near-interfacial V_O defect containing 2 added H atoms, a-Al2O3 on a-InGaZnO4, z = 2.4 Å into amorphous InGaZnO4, with z = 0 at interface 1; HISS (remark: one site in one model; a nearby site is lower; a lower state of another sort isn't counted; a lower structure may be missing; not checked against measurements); binding energy of 2 H relative to free atoms (positive = bound), in charge state +2 before and after 6.20 eV
an O vacancy with added 2 H near the interface of amorphous Al2O3 on β-Ga2O3(-201), 1.1 Å into the β-Ga2O3 from interface 1; HISS (remark: one site in one model; not checked against measurements); binding energy of 2 H relative to free atoms (positive = bound), in charge state +2 before and after 5.93 eV; binding energy (positive if bound) relative to 2 free H atoms (Fermi level at the CBM of β-Ga2O3) 1.47 eV
an In vacancy with added 2 H near the interface of amorphous Al2O3 on amorphous In3GaZn2O8, 2.3 Å into the amorphous In3GaZn2O8 from interface 1; HISS (remark: one site in one model; includes a wider rearrangement of the stack; not checked against measurements); binding energy of 2 H relative to free atoms (positive = bound), in charge state +2 before and after 9.72 eV; binding energy of 2 H relative to free atoms (positive = bound), in charge state -1 before and after 9.09 eV; total binding energy with respect to 2 isolated H atoms (positive = stable), Fermi level at the a-In3GaZn2O8 valence band edge 9.72 eV; Eb relative to 2 free H atoms (positive if bound), EF at the CBM of a-In3GaZn2O8 7.97 eV
near-interfacial V_O defect containing 2 added H atoms, m-HfO2(001) on a-SiO2, within monoclinic HfO2, 0.5 Å away from interface no. 2; HISS (remark: one site in one model; includes a wider rearrangement of the stack; not checked against measurements); binding energy of 2 H relative to free atoms (positive = bound), in charge state +1 before and after 5.08 eV; binding energy of 2 H relative to free atoms (positive = bound), in charge state 0 before and after 6.70 eV; binding energy (positive if bound) relative to 2 free H atoms (Fermi level at the CBM of monoclinic HfO2) 6.05 eV
near-interfacial V_O defect containing 2 added H atoms, a-SiO2 on a-InGaZnO4, z = 1.6 Å into amorphous SiO2, with z = 0 at interface 1; r2SCAN meta-GGA (remark: one site in one model; the passivant doesn't stay bonded at the defect; includes a wider rearrangement of the stack; its depth differs with its charge; not checked against measurements); total binding energy with respect to 2 isolated H atoms (positive = stable), Fermi level at the a-InGaZnO4 valence band edge 8.68 eV; total binding energy with respect to 2 isolated H atoms (positive = stable), Fermi level at the middle of the a-InGaZnO4 band gap 7.17 eV
Si vacancy with added 2 H near the interface of SiO2 on the polar faces of 4H-SiC, 3.2 Å deep in 4H-SiC, interface 1, Si-face (0001) 4H-SiC/SiO2; HSE06 hybrid DFT (remark: one site in one model; the defect moves or rebonds away from this site; not checked against measurements); binding energy (positive if bound) relative to 2 free H atoms (Fermi level at mid-gap of 4H-SiC) 7.80 eV
an O vacancy with added 2 H near the interface of amorphous Al2O3 on amorphous InGa3Zn2O8, 5.2 Å into the amorphous Al2O3 from interface 1; r2SCAN meta-GGA (remark: one site in one model; a lower structure may be missing; the passivant doesn't stay bonded at the defect; not checked against measurements); total binding energy with respect to 2 isolated H atoms (positive = stable), Fermi level at the a-InGa3Zn2O8 valence band edge 8.81 eV; total binding energy with respect to 2 isolated H atoms (positive = stable), Fermi level at the middle of the a-InGa3Zn2O8 band gap 7.10 eV
an O vacancy with added 2 H near the interface of amorphous HfO2 on amorphous InGaZn4O7, 0.9 Å into the amorphous InGaZn4O7 from interface 2; r2SCAN meta-GGA (remark: one site in one model; a nearby site is lower; a lower state of another sort isn't counted; a lower structure may be missing; includes a wider rearrangement of the stack; not checked against measurements); binding energy of 2 H relative to free atoms (positive = bound), in charge state +2 before and after 7.99 eV
oxygen vacancy complexed with 2 H in the vicinity of the interface of amorphous Al2O3 with bixbyite-type In2O3(001), z = 5.2 Å into amorphous Al2O3, with z = 0 at interface 1; r2SCAN meta-GGA (remark: one site in one model; a nearby site is lower; a lower state of another sort isn't counted; a lower structure may be missing; not checked against measurements); binding energy of 2 H relative to free atoms (positive = bound), in charge state +2 before and after 6.79 eV; binding energy (positive if bound) relative to 2 free H atoms (Fermi level at the CBM of bixbyite In2O3) 6.79 eV
near-interfacial V_O defect containing 2 added H atoms, a-Al2O3 on a-InGaZn4O7, z = 0.4 Å into amorphous Al2O3, with z = 0 at interface 2; HISS (remark: one site in one model; not checked against measurements); binding energy of 2 H relative to free atoms (positive = bound), in charge state +1 before and after 4.06 eV
near-interfacial V_O defect containing 2 added H atoms, a-HfO2 on a-InGa3Zn2O8, z = 0.1 Å into amorphous HfO2, with z = 0 at interface 2; HISS (remark: one site in one model; the defect moves or rebonds away from this site; a lower structure may be missing; includes a wider rearrangement of the stack; not checked against measurements); binding energy of 2 H relative to free atoms (positive = bound), in charge state +2 before and after 4.44 eV; Eb relative to 2 free H atoms (positive if bound), EF at the CBM of a-InGa3Zn2O8 4.44 eV
an In vacancy with added 2 H near the interface of amorphous HfO2 on amorphous In3GaZn2O8, 3.2 Å into the amorphous In3GaZn2O8 from interface 1; HISS (remark: one site in one model; not checked against measurements); binding energy of 2 H relative to free atoms (positive = bound), in charge state -1 before and after 9.16 eV; Eb relative to 2 free H atoms (positive if bound), EF at the CBM of a-In3GaZn2O8 7.22 eV
an O vacancy with added 2 H near the interface of Si4O5N2 on Si(001), 0.3 Å into the amorphous Si4O5N2 from interface 1; HSE06 hybrid DFT (remark: one site in one model; not checked against measurements); binding energy of 2 H relative to free atoms (positive = bound), in charge state 0 before and after 5.11 eV; binding energy (positive if bound) relative to 2 free H atoms (Fermi level at the VBM of Si) 5.11 eV; binding energy (positive if bound) relative to 2 free H atoms (Fermi level at mid-gap of Si) 5.11 eV; binding energy (positive if bound) relative to 2 free H atoms (Fermi level at the CBM of Si) 5.11 eV
near-interfacial V_O defect containing 2 added H atoms, a-Al2O3 on a-SiO2, z = 1.2 Å into amorphous Al2O3, with z = 0 at interface 1; r2SCAN meta-GGA (remark: one site in one model; a nearby site is lower; a lower state of another sort isn't counted; includes a wider rearrangement of the stack; a lower structure may be missing; not checked against measurements); binding energy of 2 H relative to free atoms (positive = bound), in charge state +2 before and after 4.82 eV; total binding energy with respect to 2 isolated H atoms (positive = stable), Fermi level at the middle of the a-Al2O3 band gap 4.82 eV
Si vacancy with added 2 H near the interface of HfO2/SiO2 on Si0.75Ge0.25(001) strained to Si, 3.1 Å below interface 1 on the Si0.75Ge0.25 side, top SiO2/Si0.75Ge0.25(001) interface; HISS (remark: one site in one model; the defect moves or rebonds away from this site; an unsure charge correction; not checked against measurements); binding energy (positive if bound) relative to 2 free H atoms (Fermi level at the VBM of Si0.75Ge0.25) 5.53 eV; binding energy (positive if bound) relative to 2 free H atoms (Fermi level at mid-gap of Si0.75Ge0.25) 3.19 eV; binding energy (positive if bound) relative to 2 free H atoms (Fermi level at the CBM of Si0.75Ge0.25) 1.13 eV
near-interfacial V_O defect containing 2 added H atoms, a-HfO2 on a-InGaZnO4, z = 0.8 Å into amorphous InGaZnO4, with z = 0 at interface 1; HISS (remark: one site in one model; a nearby site is lower; a lower state of another sort isn't counted; includes a wider rearrangement of the stack; a lower structure may be missing; the passivant doesn't stay bonded at the defect; not checked against measurements); total binding energy with respect to 2 isolated H atoms (positive = stable), Fermi level at the a-InGaZnO4 valence band edge 11.86 eV; total binding energy with respect to 2 isolated H atoms (positive = stable), Fermi level at the middle of the a-InGaZnO4 band gap 8.30 eV
Se vacancy with added 2 H near the interface of amorphous HfO2 on monolayer WSe2, d = 1.6 Å from interface 1 into ML WSe2; HSE06+D3(BJ) (remark: one site in one model; not checked against measurements); binding energy of 2 H relative to free atoms (positive = bound), in charge state 0 before and after 5.34 eV; binding energy of 2 H relative to free atoms (positive = bound), in charge state -1 before and after 5.37 eV; binding energy of 2 H relative to free atoms (positive = bound), in charge state -2 before and after 5.27 eV; binding energy (positive if bound) relative to 2 free H atoms (Fermi level at the VBM of monolayer WSe2) 6.36 eV; binding energy (positive if bound) relative to 2 free H atoms (Fermi level at mid-gap of monolayer WSe2) 5.34 eV; binding energy (positive if bound) relative to 2 free H atoms (Fermi level at the CBM of monolayer WSe2) 5.28 eV